Calculated properties

HfMoO4 [C2/m] was studied in r²SCAN+U, where its ratio of bulk modulus to shear modulus equals 2.28, its v_l equals 6.87 km/s, its shear-wave speed c_s equals 3.61 km/s, its Debye sound velocity v_D equals 4.04 km/s, its Debye temperature T_D equals 524 K and its minimum phonon thermal conductivity equals 1.5 W/m-K.